Relaxed structures from a DFT study of Pd on Zn's site in MgZn7Se8 (F-43m)

They can include metastable forms and reference structures, such as a clean host or a free molecule. Learned potentials proposed many of the starting structures, and made any amorphous part.

A periodic cell (Mg4PdSe32Zn27, atomic moments summing to 1.6 μB), relaxed in r2SCAN with forces of up to 0.16 eV/Å left:
64
Lattice="0 11.4043 0 -11.4043 0 0 0 0 11.4043" pbc="T T T"
Zn -8.565 2.837 0.008
Zn -0.014 5.694 0.005
Zn -5.711 11.39 0.006
Se -4.281 1.434 1.424
Se -7.158 4.244 1.443
Se -1.417 4.261 1.417
Se -9.968 7.121 1.426
Se -4.224 7.182 1.428
Se -7.145 9.986 1.414
Se -1.454 9.953 1.446
Se -9.949 1.456 1.47
Zn -2.842 0.009 2.839
Zn -2.815 5.731 2.807
Zn -11.395 8.566 2.836
Zn -5.675 8.592 2.807
Zn -8.545 0.014 2.862
Zn -11.392 2.859 2.864
Zn -5.703 2.875 2.858
Zn -8.53 5.694 2.859
Se -7.154 1.476 4.247
Se -4.223 4.319 4.22
Se -7.084 7.179 4.22
Se -1.437 7.174 4.224
Se -4.231 9.965 4.228
Se -1.427 1.436 4.277
Se -9.927 4.245 4.25
Se -9.968 9.98 4.275
Mg -5.695 0.008 5.696
Zn -8.582 2.814 5.732
Zn -2.863 2.872 5.699
Mg -11.397 5.708 5.693
Pd -5.751 5.651 5.735
Zn -8.533 8.541 5.695
Zn -2.824 8.579 5.671
Zn -0.017 11.387 5.709
Se -10.005 1.394 7.141
Se -4.238 7.169 7.086
Se -7.153 9.946 7.149
Se -1.426 9.979 7.136
Se -4.251 1.478 7.155
Se -7.231 4.175 7.24
Se -1.453 4.247 7.152
Se -9.93 7.156 7.151
Zn -2.867 0.011 8.537
Zn -2.866 5.693 8.53
Zn -11.393 8.539 8.537
Zn -5.709 8.538 8.534
Zn -5.728 2.816 8.595
Zn -0.02 2.837 8.554
Zn -8.595 5.677 8.588
Zn -8.561 11.379 8.553
Se -1.473 1.451 9.943
Se -4.247 4.243 9.936
Se -7.162 7.154 9.932
Se -9.951 9.932 9.944
Se -7.147 1.392 10
Se -10.011 4.256 10.001
Se -1.427 7.122 9.957
Se -4.281 9.98 9.958
Mg -11.399 0.005 11.397
Zn -2.86 2.851 11.394
Mg -5.696 5.71 11.396
Zn -8.552 8.541 11.392
Zn -2.838 8.569 11.376

A periodic cell (Mg4PdSe32Zn27, charge +2), relaxed in r2SCAN:
64
Lattice="0 11.4043 0 -11.4043 0 0 0 0 11.4043" pbc="T T T"
Zn -8.577 2.824 0.004
Zn -0.014 5.672 0.004
Zn -5.733 11.39 0.007
Se -4.281 1.441 1.428
Se -7.16 4.246 1.436
Se -1.428 4.261 1.426
Se -9.966 7.128 1.424
Se -4.219 7.186 1.421
Se -7.141 9.972 1.431
Se -1.449 9.956 1.44
Se -9.947 1.455 1.479
Zn -2.833 0.01 2.829
Zn -5.743 2.858 2.842
Zn -8.557 5.662 2.835
Zn -2.803 5.763 2.795
Zn -11.391 8.578 2.829
Zn -5.646 8.59 2.804
Zn -8.543 0.015 2.865
Zn -11.392 2.855 2.862
Se -4.243 4.365 4.233
Se -7.046 7.145 4.242
Se -1.432 7.184 4.219
Se -4.222 9.966 4.221
Se -1.434 1.445 4.279
Se -7.152 1.481 4.257
Se -9.926 4.249 4.253
Se -9.954 9.972 4.28
Mg -5.689 0.001 5.688
Zn -8.588 2.818 5.719
Zn -2.854 2.859 5.741
Mg -11.402 5.714 5.686
Pd -5.727 5.666 5.71
Zn -8.548 8.544 5.742
Zn -2.823 8.577 5.651
Zn -0.014 11.389 5.728
Se -9.996 1.405 7.141
Se -4.27 7.13 7.057
Se -1.439 9.966 7.133
Se -4.26 1.48 7.152
Se -7.177 4.238 7.199
Se -1.448 4.251 7.154
Se -9.929 7.142 7.154
Se -7.152 9.952 7.152
Zn -2.869 0.009 8.536
Zn -11.393 8.539 8.535
Zn -5.716 2.81 8.599
Zn -0.018 2.825 8.567
Zn -8.6 5.688 8.604
Zn -2.849 5.66 8.556
Zn -5.745 8.547 8.553
Zn -8.575 11.381 8.565
Se -1.482 1.448 9.939
Se -4.252 4.243 9.933
Se -7.162 7.15 9.934
Se -9.954 9.924 9.941
Se -7.149 1.398 9.993
Se -10.006 4.253 9.997
Se -1.428 7.127 9.953
Se -4.282 9.975 9.951
Mg -11.396 0.009 11.393
Zn -2.859 2.846 11.391
Mg -5.69 5.714 11.398
Zn -8.555 8.546 11.39
Zn -2.833 8.575 11.376

A periodic cell (Mg4PdSe32Zn27, charge +2, atomic moments summing to 1.5 μB), relaxed in r2SCAN with forces of up to 0.11 eV/Å left:
64
Lattice="0 11.4043 0 -11.4043 0 0 0 0 11.4043" pbc="T T T"
Zn -2.856 8.548 0.016
Se -4.272 1.424 1.421
Se -1.427 4.27 1.417
Se -9.98 7.133 1.42
Se -1.457 9.949 1.44
Se -7.133 9.977 1.417
Se -9.94 1.463 1.457
Se -7.158 4.247 1.453
Se -4.244 7.159 1.463
Zn -5.742 2.819 2.825
Zn -0.009 2.833 2.837
Zn -8.587 5.662 2.824
Zn -2.824 5.728 2.825
Zn -5.676 8.58 2.825
Zn -0.018 8.561 2.832
Zn -8.569 11.396 2.837
Zn -2.846 11.385 2.834
Se -7.164 1.451 4.233
Se -9.955 4.239 4.232
Se -1.453 7.166 4.235
Se -4.239 9.949 4.237
Se -1.423 1.412 4.266
Se -4.236 4.244 4.269
Se -7.162 7.168 4.267
Se -9.991 9.982 4.265
Mg -5.695 0.001 5.696
Zn 0 -0.001 5.721
Zn -8.581 2.824 5.66
Zn -2.815 2.805 5.741
Pd -5.672 5.732 5.675
Mg 0 5.708 5.695
Zn -8.601 8.589 5.739
Zn -2.822 8.581 5.665
Se -9.967 1.434 7.131
Se -7.12 4.284 7.118
Se -4.249 7.151 7.146
Se -1.428 9.976 7.136
Se -4.232 1.448 7.163
Se -1.446 4.241 7.159
Se -9.957 7.171 7.163
Se -7.161 9.954 7.157
Zn -5.665 2.825 8.565
Zn -0.003 2.832 8.559
Zn -8.58 5.739 8.566
Zn -2.823 5.658 8.577
Zn -5.745 8.578 8.576
Zn -0.005 8.558 8.563
Zn -8.568 11.397 8.558
Zn -2.847 11.399 8.563
Se -1.459 1.456 9.942
Se -4.239 4.243 9.945
Se -7.16 7.164 9.945
Se -9.947 9.945 9.942
Se -7.133 1.436 9.962
Se -9.967 4.27 9.963
Se -1.43 7.135 9.981
Se -4.269 9.973 9.98
Mg -11.399 0.005 11.398
Zn -5.73 0.001 11.39
Zn -8.563 2.838 11.401
Zn -2.849 2.838 11.394
Zn -11.403 5.675 11.39
Mg -5.696 5.707 11.399
Zn -8.566 8.555 11.393

A periodic cell (Mg4PdSe32Zn27, charge +4), relaxed in r2SCAN with forces of up to 0.17 eV/Å left:
64
Lattice="0 11.4043 0 -11.4043 0 0 0 0 11.4043" pbc="T T T"
Zn -8.586 2.84 0.001
Zn -2.832 2.834 0.027
Mg -5.695 5.699 0.001
Zn -2.851 8.557 0.01
Se -4.279 1.424 1.425
Se -7.171 4.243 1.439
Se -9.998 7.134 1.42
Se -7.147 9.986 1.41
Se -9.962 1.474 1.466
Se -1.448 4.283 1.457
Se -4.25 7.166 1.457
Se -1.464 9.941 1.46
Zn -5.789 2.795 2.803
Zn -8.591 5.662 2.803
Zn -2.865 5.745 2.848
Zn -5.665 8.608 2.793
Zn -8.588 11.4 2.837
Zn -2.855 11.392 2.842
Zn 0 2.866 2.872
Zn -0.028 8.545 2.856
Se -7.17 1.431 4.231
Se -9.921 4.252 4.248
Se -7.136 7.161 4.244
Se -4.25 9.945 4.235
Se -1.438 1.429 4.262
Se -4.344 4.228 4.295
Se -1.482 7.152 4.254
Se -10.001 9.982 4.266
Zn -0.021 0.006 5.728
Zn -8.561 2.812 5.654
Zn -2.831 2.807 5.75
Mg -11.399 5.702 5.699
Pd -5.71 5.738 5.669
Zn -8.592 8.602 5.742
Zn -2.859 8.568 5.663
Mg -5.699 11.398 5.7
Se -9.976 1.451 7.131
Se -7.012 4.274 7.103
Se -1.475 4.258 7.145
Se -9.92 7.15 7.148
Se -1.441 9.95 7.126
Se -4.219 1.429 7.16
Se -4.324 7.124 7.169
Se -7.173 9.967 7.163
Zn -11.394 8.533 8.539
Zn -8.586 0.002 8.566
Zn -5.59 2.787 8.61
Zn -0.029 2.855 8.55
Zn -8.551 5.746 8.581
Zn -2.829 5.658 8.594
Zn -5.782 8.601 8.603
Zn -2.831 11.379 8.573
Se -1.468 1.469 9.937
Se -9.971 4.272 9.949
Se -9.961 9.941 9.931
Se -7.14 1.454 9.952
Se -4.218 4.239 9.965
Se -1.432 7.141 9.972
Se -7.163 7.167 9.966
Se -4.275 9.979 9.981
Zn -5.736 0.006 11.395
Mg -0.009 0.004 11.402
Zn -0.02 5.676 11.397
Zn -8.588 8.558 11.397

A periodic cell (Mg4PdSe32Zn27, charge -2), relaxed in r2SCAN with forces of up to 0.12 eV/Å left:
64
Lattice="0 11.4043 0 -11.4043 0 0 0 0 11.4043" pbc="T T T"
Zn -2.875 8.53 0.007
Se -4.28 1.398 1.399
Se -9.943 1.463 1.448
Se -1.424 4.252 1.406
Se -10.007 7.124 1.4
Se -1.464 9.94 1.447
Se -7.154 9.981 1.407
Se -7.159 4.246 1.454
Se -4.251 7.154 1.474
Zn -0.004 2.849 2.86
Zn -5.658 2.87 2.861
Zn -2.878 5.64 2.874
Zn -8.535 5.746 2.862
Zn -5.766 8.526 2.874
Zn -0.023 8.531 2.854
Zn -8.559 11.403 2.86
Zn -2.873 11.382 2.854
Se -7.165 1.467 4.231
Se -9.939 4.241 4.231
Se -4.255 4.242 4.241
Se -7.163 7.149 4.242
Se -1.478 7.156 4.242
Se -4.25 9.927 4.242
Se -1.419 1.398 4.264
Se -10.007 9.985 4.264
Zn -2.875 2.872 5.644
Zn -8.533 8.53 5.645
Mg -5.702 0.005 5.692
Zn -8.54 2.866 5.742
Mg -11.401 5.703 5.692
Pd -5.752 5.651 5.714
Zn -0.02 11.385 5.711
Zn -2.881 8.524 5.758
Se -10 1.405 7.119
Se -1.469 4.248 7.147
Se -4.26 7.145 7.143
Se -7.157 9.936 7.147
Se -1.423 9.984 7.14
Se -4.244 1.47 7.151
Se -7.174 4.232 7.161
Se -9.936 7.162 7.151
Zn -5.754 2.867 8.528
Zn -0.013 2.858 8.527
Zn -8.54 5.652 8.528
Zn -2.876 5.753 8.522
Zn -5.653 8.529 8.522
Zn -0.005 8.528 8.538
Zn -8.548 11.391 8.527
Zn -2.878 11.403 8.539
Se -1.463 1.455 9.929
Se -4.243 4.243 9.925
Se -7.163 7.162 9.925
Se -9.952 9.942 9.928
Se -7.137 1.405 9.981
Se -10 4.269 9.98
Se -1.418 7.13 9.992
Se -4.275 9.987 9.991
Mg -0.001 0 11.395
Zn -2.874 2.844 11.385
Zn -8.542 2.864 11.395
Mg -5.701 5.704 11.392
Zn -0.019 5.676 11.4
Zn -8.563 8.531 11.385
Zn -5.73 11.385 11.4

A periodic cell (Mg4PdSe32Zn27, charge -1, atomic moments summing to 0.8 μB), relaxed in r2SCAN with forces of up to 0.14 eV/Å left:
64
Lattice="0 11.4043 0 -11.4043 0 0 0 0 11.4043" pbc="T T T"
Zn -0.002 5.692 0.013
Zn -5.706 11.402 0.013
Se -4.265 1.421 1.42
Se -7.168 4.233 1.422
Se -1.416 4.264 1.42
Se -9.991 7.145 1.406
Se -4.226 7.185 1.425
Se -7.139 9.99 1.415
Se -9.946 1.459 1.466
Se -1.448 9.96 1.463
Zn -5.687 2.873 2.838
Zn -8.551 5.714 2.813
Zn -2.858 5.699 2.822
Zn -5.722 8.541 2.83
Zn -8.541 0.01 2.865
Zn -11.394 2.861 2.87
Zn -0.003 8.552 2.861
Zn -2.86 11.396 2.868
Se -7.152 1.478 4.239
Se -9.924 4.249 4.237
Se -4.279 4.303 4.208
Se -7.133 7.115 4.179
Se -1.465 7.163 4.233
Se -4.244 9.928 4.238
Se -1.433 1.438 4.278
Se -9.966 9.978 4.276
Mg -5.694 0.005 5.692
Zn -8.556 2.845 5.738
Zn -2.891 2.902 5.671
Mg -11.395 5.708 5.689
Pd -5.725 5.69 5.726
Zn -8.506 8.509 5.661
Zn -2.85 8.546 5.736
Zn -0.005 11.401 5.699
Se -9.996 1.402 7.128
Se -1.463 4.258 7.148
Se -9.922 7.155 7.149
Se -7.143 9.93 7.144
Se -1.408 9.997 7.132
Se -4.251 1.486 7.152
Se -7.203 4.199 7.2
Se -4.189 7.18 7.194
Zn -2.858 0.021 8.531
Zn -0.017 2.853 8.528
Zn -11.382 8.549 8.531
Zn -5.661 8.542 8.55
Zn -8.543 11.381 8.529
Zn -5.74 2.853 8.572
Zn -8.56 5.662 8.566
Zn -2.834 5.737 8.566
Se -1.459 1.465 9.939
Se -4.236 4.248 9.935
Se -7.157 7.161 9.93
Se -9.937 9.945 9.938
Se -7.135 1.392 9.987
Se -10.009 4.262 9.988
Se -1.383 7.144 9.991
Se -4.266 10.011 9.98
Mg -11.398 0.006 11.395
Zn -8.563 2.832 11.384
Zn -2.859 2.858 11.395
Mg -5.696 5.708 11.392
Zn -8.542 8.544 11.389
Zn -2.83 8.577 11.382

A periodic cell (Mg4PdSe32Zn27, charge +1, atomic moments summing to 0.8 μB), relaxed in r2SCAN with forces of up to 0.17 eV/Å left:
64
Lattice="0 11.4043 0 -11.4043 0 0 0 0 11.4043" pbc="T T T"
Zn -2.839 2.842 -0.001
Zn -0.009 5.695 0.004
Zn -8.557 8.57 0.001
Zn -5.717 11.395 0.005
Se -4.272 1.432 1.429
Se -7.167 4.241 1.415
Se -1.412 4.265 1.428
Se -9.977 7.139 1.418
Se -4.216 7.193 1.416
Se -7.129 9.982 1.44
Se -9.946 1.45 1.479
Se -1.446 9.966 1.452
Zn -5.739 2.861 2.822
Zn -8.571 5.666 2.808
Zn -2.8 5.76 2.786
Zn -11.383 8.589 2.841
Zn -5.665 8.566 2.821
Zn -8.534 0.022 2.874
Zn -2.834 0.008 2.853
Zn -11.385 2.855 2.871
Se -9.928 4.25 4.246
Se -4.224 4.316 4.192
Se -7.114 7.116 4.223
Se -1.431 7.181 4.216
Se -4.231 9.951 4.229
Se -1.426 1.444 4.282
Se -7.15 1.493 4.258
Se -9.953 9.986 4.283
Mg -5.689 0.009 5.684
Zn -8.574 2.849 5.726
Zn -2.852 2.869 5.727
Pd -5.704 5.642 5.679
Mg -11.395 5.714 5.683
Zn -8.542 8.543 5.721
Zn -2.85 8.538 5.668
Zn -0.014 11.391 5.725
Se -9.986 1.41 7.132
Se -4.26 1.489 7.148
Se -1.446 4.256 7.147
Se -4.25 7.112 7.135
Se -9.93 7.153 7.15
Se -7.14 9.941 7.138
Se -1.447 9.963 7.118
Se -7.186 4.271 7.198
Zn -2.861 0.019 8.525
Zn -0.021 2.831 8.545
Zn -11.39 8.555 8.527
Zn -8.558 11.376 8.54
Zn -5.716 2.839 8.588
Zn -8.606 5.703 8.611
Zn -2.827 5.664 8.585
Zn -5.735 8.542 8.56
Se -1.47 1.45 9.935
Se -9.946 9.939 9.933
Se -4.276 9.985 9.948
Se -7.143 1.403 9.977
Se -4.239 4.232 9.953
Se -10.011 4.252 9.99
Se -1.411 7.141 9.961
Se -7.172 7.162 9.952
Mg -11.393 0.01 11.392
Zn -8.579 2.821 11.4
Mg -5.688 5.715 11.395
Zn -2.823 8.589 11.376

A periodic cell (Mg4PdSe32Zn27, charge +1, atomic moments summing to 2.3 μB), relaxed in r2SCAN with forces of up to 0.14 eV/Å left:
64
Lattice="0 11.4043 0 -11.4043 0 0 0 0 11.4043" pbc="T T T"
Zn -2.847 8.556 0.012
Se -4.274 1.417 1.419
Se -7.163 4.241 1.446
Se -1.423 4.268 1.415
Se -9.986 7.13 1.419
Se -7.136 9.981 1.415
Se -1.453 9.951 1.448
Se -9.943 1.46 1.452
Se -4.242 7.161 1.454
Zn -5.735 2.821 2.822
Zn -0.004 2.835 2.839
Zn -8.583 5.669 2.822
Zn -2.825 5.722 2.821
Zn -5.681 8.578 2.821
Zn -0.017 8.555 2.84
Zn -8.567 11.399 2.839
Zn -2.849 11.386 2.841
Se -7.166 1.449 4.232
Se -9.956 4.237 4.232
Se -4.243 4.234 4.242
Se -7.17 7.162 4.242
Se -1.458 7.161 4.239
Se -4.243 9.945 4.239
Se -1.426 1.416 4.267
Se -9.988 9.978 4.266
Zn -11.402 0.002 5.713
Mg -5.699 0.002 5.696
Zn -8.572 2.831 5.668
Zn -2.824 2.819 5.733
Mg -11.402 5.705 5.696
Pd -5.681 5.723 5.683
Zn -8.585 8.579 5.733
Zn -2.826 8.577 5.677
Se -9.97 1.434 7.127
Se -7.133 4.271 7.134
Se -1.422 9.982 7.131
Se -4.235 1.448 7.161
Se -1.452 4.245 7.157
Se -9.957 7.169 7.161
Se -4.241 7.163 7.171
Se -7.159 9.951 7.156
Zn -5.667 2.827 8.57
Zn -0.006 2.84 8.553
Zn -8.577 5.737 8.571
Zn -2.824 5.67 8.582
Zn -5.735 8.58 8.583
Zn -0.004 8.558 8.561
Zn -8.563 11.396 8.552
Zn -2.846 11.4 8.56
Se -1.457 1.456 9.94
Se -9.947 9.947 9.94
Se -7.135 1.432 9.961
Se -4.236 4.24 9.951
Se -9.971 4.268 9.962
Se -1.423 7.133 9.983
Se -7.164 7.167 9.951
Se -4.27 9.98 9.984
Mg -11.399 0.004 11.397
Zn -5.722 0.003 11.393
Zn -8.561 2.841 11.398
Zn -2.846 2.835 11.4
Zn -11.4 5.682 11.393
Mg -5.699 5.705 11.4
Zn -8.568 8.557 11.399

A periodic cell (Mg4PdSe32Zn27, charge +3, atomic moments summing to 0.8 μB), relaxed in r2SCAN:
64
Lattice="0 11.4043 0 -11.4043 0 0 0 0 11.4043" pbc="T T T"
Zn -2.84 8.564 0.013
Se -4.267 1.426 1.423
Se -7.162 4.242 1.44
Se -1.425 4.273 1.422
Se -9.978 7.136 1.423
Se -7.131 9.976 1.42
Se -1.449 9.957 1.448
Se -9.939 1.464 1.454
Se -4.237 7.168 1.451
Zn -5.754 2.816 2.815
Zn 0 2.837 2.836
Zn -8.589 5.649 2.815
Zn -2.824 5.74 2.817
Zn -5.663 8.581 2.818
Zn -0.02 8.559 2.838
Zn -8.566 11.402 2.834
Zn -2.847 11.385 2.841
Se -7.163 1.453 4.231
Se -9.949 4.24 4.233
Se -1.457 7.165 4.235
Se -4.239 9.946 4.238
Se -1.426 1.424 4.265
Se -4.264 4.267 4.258
Se -7.138 7.14 4.257
Se -9.979 9.977 4.263
Zn -11.398 0.003 5.729
Mg -5.694 0.002 5.691
Zn -8.575 2.825 5.657
Zn -2.82 2.816 5.75
Pd -5.666 5.739 5.666
Mg 0.001 5.71 5.689
Zn -8.589 8.583 5.749
Zn -2.821 8.581 5.664
Se -9.962 1.438 7.126
Se -7.104 4.3 7.104
Se -4.259 7.145 7.14
Se -1.424 9.978 7.13
Se -4.236 1.456 7.159
Se -1.448 4.247 7.156
Se -9.949 7.167 7.157
Se -7.155 9.953 7.154
Zn -2.841 0.002 8.559
Zn -11.403 2.834 8.557
Zn -5.658 2.826 8.577
Zn -8.58 5.745 8.574
Zn -2.817 5.654 8.589
Zn -11.399 8.563 8.561
Zn -5.749 8.586 8.59
Zn -8.565 11.401 8.556
Se -1.457 1.463 9.936
Se -4.234 4.243 9.948
Se -7.161 7.167 9.946
Se -9.939 9.947 9.937
Se -7.132 1.435 9.958
Se -9.968 4.271 9.958
Se -1.422 7.141 9.976
Se -4.264 9.982 9.976
Mg -11.398 0.006 11.395
Zn -5.731 0.005 11.394
Zn -8.569 2.833 11.39
Zn -2.84 2.836 11.399
Zn -11.397 5.674 11.393
Mg -5.694 5.71 11.401
Zn -8.566 8.561 11.396

A periodic cell (Mg4PdSe32Zn27, atomic moments summing to 1.6 μB), relaxed in r2SCAN with forces of up to 0.14 eV/Å left:
64
Lattice="0 11.4043 0 -11.4043 0 0 0 0 11.4043" pbc="T T T"
Mg -11.4 0.03 0.018
Zn -5.698 0.005 0.006
Zn -2.834 2.842 0.011
Zn -2.832 8.572 0.014
Se -4.267 1.424 1.427
Se -9.88 1.512 1.413
Se -7.121 4.271 1.431
Se -1.387 4.308 1.389
Se -9.965 7.147 1.413
Se -7.134 9.987 1.424
Se -4.221 7.165 1.465
Se -1.45 9.966 1.469
Zn -5.687 2.869 2.834
Zn -8.513 5.728 2.815
Zn -11.396 8.562 2.845
Zn -8.553 0.028 2.854
Pd -0.045 2.785 2.905
Zn -2.831 5.685 2.857
Zn -5.724 8.531 2.853
Zn -2.894 11.366 2.878
Se -7.134 1.467 4.233
Se -9.888 4.277 4.193
Se -1.449 7.166 4.234
Se -4.268 4.278 4.278
Se -7.136 7.135 4.288
Se -4.271 9.9 4.257
Se -9.985 10.005 4.266
Se -1.551 1.332 4.383
Zn -8.555 2.84 5.676
Zn -2.898 2.831 5.748
Mg -11.402 5.683 5.672
Zn -5.701 5.699 5.695
Zn -2.854 8.526 5.714
Zn -8.578 8.571 5.694
Mg -5.699 11.399 5.707
Zn -0.031 11.379 5.732
Se -9.985 1.434 7.108
Se -1.452 4.236 7.145
Se -7.137 4.278 7.114
Se -4.283 7.118 7.137
Se -9.96 7.166 7.141
Se -4.274 1.446 7.208
Se -7.177 9.949 7.155
Se -1.441 9.952 7.154
Zn -8.576 0.003 8.538
Zn -11.397 2.859 8.546
Zn -8.562 5.721 8.528
Zn -2.833 5.693 8.539
Zn -5.715 8.561 8.546
Zn -5.726 2.853 8.572
Zn -0.006 8.54 8.565
Zn -2.855 11.391 8.579
Se -1.449 1.466 9.938
Se -4.223 4.239 9.941
Se -7.171 7.173 9.933
Se -9.96 9.962 9.941
Se -7.13 1.411 9.968
Se -9.962 4.29 9.956
Se -1.435 7.132 9.977
Se -4.282 9.968 9.989
Zn -8.506 2.887 11.369
Zn -11.378 5.729 11.375
Mg -5.674 5.731 11.378
Zn -8.563 8.575 11.387

A periodic cell (Mg4PdSe32Zn27, charge +2), relaxed in r2SCAN:
64
Lattice="0 11.4043 0 -11.4043 0 0 0 0 11.4043" pbc="T T T"
Mg -0.005 0.035 0.042
Zn -2.884 2.778 0
Zn -11.369 5.679 0.015
Zn -2.818 8.56 0.028
Se -4.29 1.403 1.434
Se -9.831 1.575 1.444
Se -7.093 4.283 1.431
Se -9.968 7.126 1.422
Se -7.14 9.963 1.421
Se -1.398 4.225 1.462
Se -4.205 7.157 1.476
Se -1.44 9.963 1.49
Zn -5.684 2.874 2.832
Zn -8.474 5.747 2.793
Pd -11.393 2.783 2.896
Zn -2.874 5.687 2.918
Zn -11.395 8.537 2.851
Zn -5.706 8.53 2.879
Zn -8.517 11.391 2.897
Zn -2.913 11.353 2.867
Se -9.852 4.229 4.144
Se -7.127 1.472 4.231
Se -1.448 7.152 4.241
Se -1.534 1.413 4.315
Se -4.291 4.271 4.304
Se -7.133 7.132 4.305
Se -4.257 9.902 4.272
Se -9.991 10.001 4.266
Zn -8.516 2.797 5.725
Zn -5.706 5.709 5.737
Mg -0.011 5.655 5.671
Zn -2.848 8.523 5.73
Zn -8.58 8.566 5.715
Mg -5.699 11.388 5.716
Zn -0.019 11.391 5.723
Zn -2.924 2.834 5.766
Se -9.989 1.433 7.117
Se -7.139 4.282 7.142
Se -9.964 7.148 7.14
Se -1.43 9.963 7.143
Se -4.265 1.427 7.21
Se -1.447 4.213 7.15
Se -4.268 7.114 7.156
Se -7.174 9.94 7.164
Zn -2.82 5.679 8.549
Zn -8.577 11.384 8.545
Zn -5.706 2.823 8.577
Zn -11.395 2.854 8.57
Zn -8.569 5.731 8.555
Zn -0.017 8.53 8.575
Zn -5.712 8.55 8.556
Zn -2.85 11.374 8.582
Se -1.448 1.46 9.95
Se -4.212 4.232 9.948
Se -7.163 7.168 9.938
Se -7.125 1.395 9.972
Se -9.96 4.282 9.974
Se -1.42 7.096 10.014
Se -4.267 9.95 9.995
Se -9.963 9.961 9.961
Zn -8.449 2.923 11.349
Mg -5.656 5.739 11.373
Zn -8.572 8.544 11.381
Zn -5.703 11.368 11.402

A periodic cell (Mg4PdSe32Zn27, charge +2, atomic moments summing to 1.5 μB), relaxed in r2SCAN with forces of up to 0.11 eV/Å left:
64
Lattice="0 11.4043 0 -11.4043 0 0 0 0 11.4043" pbc="T T T"
Mg -0.025 0.009 0.001
Se -4.292 1.42 1.413
Se -7.14 4.256 1.448
Se -1.473 4.317 1.397
Se -9.981 7.125 1.424
Se -7.137 9.966 1.418
Se -9.877 1.454 1.486
Se -4.245 7.189 1.45
Se -1.446 9.949 1.464
Pd -11.392 2.889 2.817
Zn -5.698 2.862 2.84
Zn -8.518 5.732 2.809
Zn 0 8.547 2.848
Zn -2.882 11.378 2.81
Zn -2.907 5.742 2.885
Zn -5.707 8.559 2.877
Zn -8.508 11.358 2.913
Se -7.127 1.457 4.245
Se -9.878 4.225 4.245
Se -1.457 7.162 4.229
Se -1.419 1.435 4.267
Se -4.293 4.291 4.282
Se -7.141 7.132 4.291
Se -4.22 9.941 4.25
Se -9.974 9.965 4.276
Zn -8.512 2.785 5.742
Zn -2.882 2.89 5.723
Zn -5.717 5.715 5.724
Mg -0.028 5.701 5.693
Zn -2.845 8.538 5.715
Zn -8.567 8.552 5.73
Zn -11.368 11.385 5.714
Mg -5.68 11.391 5.715
Se -9.978 1.426 7.138
Se -7.14 4.285 7.139
Se -4.278 7.136 7.132
Se -1.426 9.994 7.113
Se -4.219 1.453 7.166
Se -1.448 4.239 7.157
Se -9.957 7.154 7.158
Se -7.164 9.947 7.161
Zn -5.707 2.823 8.544
Zn -2.846 5.707 8.533
Zn -0.021 8.563 8.54
Zn 0 2.858 8.556
Zn -8.577 5.714 8.565
Zn -5.719 8.553 8.552
Zn -8.568 11.377 8.552
Zn -2.844 11.392 8.568
Se -1.454 1.475 9.945
Se -4.242 4.25 9.921
Se -7.174 7.169 9.935
Se -7.141 1.414 9.974
Se -9.982 4.275 9.985
Se -1.434 7.139 9.966
Se -9.958 9.95 9.951
Se -4.277 9.975 9.97
Zn -2.901 2.816 11.369
Zn -8.518 2.89 11.378
Zn -11.391 5.736 11.37
Mg -5.697 5.723 11.383
Zn -8.575 8.543 11.387
Zn -2.844 8.572 11.397
Zn -5.718 11.379 11.388

A periodic cell (Mg4PdSe32Zn27, charge +4), relaxed in r2SCAN with forces of up to 0.17 eV/Å left:
64
Lattice="0 11.4043 0 -11.4043 0 0 0 0 11.4043" pbc="T T T"
Zn -5.706 0.005 0.023
Zn -8.572 2.898 0.003
Se -4.256 1.437 1.43
Se -1.434 4.339 1.371
Se -9.985 7.139 1.419
Se -4.264 7.174 1.449
Se -7.147 9.982 1.415
Se -9.991 1.456 1.533
Se -7.17 4.222 1.48
Se -1.465 9.921 1.454
Pd -0.077 2.894 2.831
Zn -8.549 5.726 2.805
Zn -2.87 11.356 2.811
Zn -5.683 2.841 2.864
Zn -2.893 5.755 2.888
Zn -0.021 8.536 2.85
Zn -5.725 8.551 2.876
Zn -8.53 11.359 2.912
Se -7.164 1.47 4.232
Se -9.952 4.212 4.233
Se -1.476 7.181 4.241
Se -4.24 9.947 4.244
Se -1.337 1.385 4.271
Se -4.253 4.266 4.266
Se -7.146 7.103 4.281
Se -9.967 9.943 4.266
Mg -5.704 0.001 5.703
Zn -8.528 2.802 5.737
Zn -2.851 2.882 5.735
Zn -5.695 5.683 5.7
Mg -0.053 5.726 5.719
Zn -8.539 8.534 5.729
Zn -2.877 8.547 5.721
Zn -11.296 11.331 5.772
Se -9.963 1.435 7.148
Se -7.138 4.286 7.121
Se -4.305 7.134 7.127
Se -1.439 10.002 7.112
Se -4.23 1.458 7.154
Se -1.456 4.243 7.176
Se -9.944 7.162 7.155
Se -7.169 9.953 7.157
Zn -2.879 5.705 8.538
Zn -0.001 8.563 8.543
Zn -5.725 2.824 8.554
Zn -0.009 2.852 8.562
Zn -8.556 5.717 8.553
Zn -5.733 8.557 8.558
Zn -8.538 11.387 8.577
Zn -2.875 11.396 8.571
Se -1.464 1.469 9.93
Se -4.257 4.248 9.929
Se -7.173 7.166 9.938
Se -9.946 9.956 9.942
Se -7.157 1.431 10.014
Se -9.982 4.284 9.97
Se -1.444 7.149 9.951
Se -4.303 9.986 9.979
Zn -11.368 5.77 11.335
Zn -2.889 2.815 11.355
Mg -5.728 5.697 11.403
Zn -8.563 8.55 11.383
Zn -2.881 8.555 11.396
Mg -0.06 11.379 11.383
